Simulation summary

the addition channel of the gas-phase MoO$_2$I$_2$ + CH$_3$OH reaction leading to MoO(CH$_3$O)(OH)I$_2$ was studied in ωB97X-D3(BJ), where its Mo partial charge in the first reactant (Hirshfeld scheme) equals 0.75 e, its H–O interatomic distance for the bond undergoing reaction in the second reactant equals 0.96 angstrom and its H–O Mayer bond order in the second reactant (reacting bond) equals 0.98.

the gas-phase reaction Mo(CO)5 + Si(OH)2(OSiH3)2 → MoH(OSi(OH)(OSiH3)2)(CO)5 (second reactant: a molecular model of a geminal silanol; surface modeled: silica) was studied in ωB97X-D3(BJ), where its Mo partial charge in the first reactant (Hirshfeld scheme) equals 0.27 e, its H–O interatomic distance for the bond undergoing reaction in the second reactant equals 0.96 angstrom and its H–O Mayer bond order in the second reactant (reacting bond) equals 0.93.

the formation of MoH(CH$_3$O)Cl$_4$ from MoCl$_4$ and CH$_3$OH by gas-phase oxidative addition was studied in ωB97X-D3(BJ), where its Mo partial charge in the first reactant (Hirshfeld scheme) equals 0.61 e, its O–H interatomic distance for the bond undergoing reaction in the second reactant equals 0.96 angstrom, its O–H Mayer bond order in the second reactant (reacting bond) equals 0.98 and its Hirshfeld (stockholder) charge of oxygen in the second reactant equals -0.26 e.

Within ωB97X-D3(BJ), the gas-phase addition MoO2Cl2 + H2 → Mo(OH)2Cl2 is found to have a Mo partial charge in the first reactant (Hirshfeld scheme) of 0.89 e, a reacting H–H bond distance in reactant 2 of 0.76 angstrom and an order of the reacting hydrogen-hydrogen bond in the second reactant from Mayer analysis of 1.00.